PSG with a 1:8 P:Si atomic ratio (modeled as Si$_{32}$P$_{4}$O$_{74}$), reaction P=O + HF → P(F)-OH of one molecule with one P=O bond, at one 1.45 Å bond picked for a low product, with the attacked P bonded to 4 O, and the double bond's O to 1 P, at the transition state by r2SCAN+rVV10 (remark: the glass is a bond-switching model) → q$_{Bader}$(attacked P) 3.77 e, net Bader charge on the double-bond oxygen -1.43 e, Bader charge on the F atom of the molecule -0.78 e, partial charge (Bader) on the transferred H 0.68 e
gas-phase reaction Al(CH3O)(CH3)2 → Al(CH3)2 + CH3O by a collision-limit estimate on ωB97M(2)//PBE0-D3(BJ) with Lindemann falloff (remark: not checked against measurements) → log k upper limit (base 10, k in s⁻¹) at 300 °C and 100 Pa N$_{2}$ -26.5
single Y atom on freestanding 1H-phase NbS$_{2}$ monolayer with two S vacancies on opposite faces at nearest sites by r2SCAN+rVV10 on rev-vdW-DF2 geometries (remark: not checked against measurements; noisy, as this method makes the sheet falsely magnetic) → cross-layer diffusion barrier starting at the landing site 2.11 eV
H$_{2}$/a-SiO$_{2}$ with 4.1 surface Si-CH$_{3}$ groups per nm², coverage 0.69 per nm², intact by r2SCAN+rVV10 (remark: one small patch, and a learned potential made the glass) → adsorbate net charge from Bader analysis 0.00 e, vacuum energy level shift on adsorption 0.01 eV
indium zinc oxide (amorphous, 1 In per 1 Zn), In atom (bonded to 5 O; 3.76 Å from the defect) at interstitial H (charge +1; as a hydroxyl; nearest metals In at 2.6 Å, Zn at 2.6 Å, In at 2.7 Å, In at 2.9 Å and In at 3.0 Å) by r2SCAN (remark: such values missed their lab check, which had only other elements; a learned potential made the glass; includes a lasting rearrangement of the glass) → quadrupole coupling constant C_Q of ¹¹⁵In 167 MHz, asymmetry parameter of the nuclear quadrupole interaction 0.50
bare (-111) surface of the monoclinic polymorph of HfO$_{2}$, ordered monolayer of the thiol C12H10S (R-SH → RS* + H*, R = biphenyl-4-yl, H* on a surface anion), 2.29 molecules per nm², 1 per cell by rev-vdW-DF2 (remark: this kind of calculation missed its lab check) → molecular layer thickness, taken as the vertical distance from the uncoated surface's top atom to the layer's top atom, H not counted 5.9 angstrom
SiF$_{3}$-OH(aq) hydrolysis via Si–O scission, 3 further explicit waters, in pure water, associative path by ωB97M-V/SMD//B3LYP-D4 (remark: this method missed its lab check; the change with temperature is unreliable) → largest free energy barrier at 80 °C measured from the reactants or any preceding minimum 29.0 kJ/mol, log10 of the per-bond transition state theory rate in s⁻¹ at 80 °C in pure H2O 8.6, largest free energy barrier at 160 °C measured from the reactants or any preceding minimum 41.5 kJ/mol, log10 of the per-bond transition state theory rate in s⁻¹ at 160 °C in pure H2O 8.0
Si* on Al/Rh-terminated RhAl(110) by rev-vdW-DF2 → q$_{ads}$ (Bader) 0.48 e, work function shift on adsorption at 1 adsorbate per 1.01 nm² -0.10 eV, highest-frequency harmonic mode of the adsorbate 310 cm⁻¹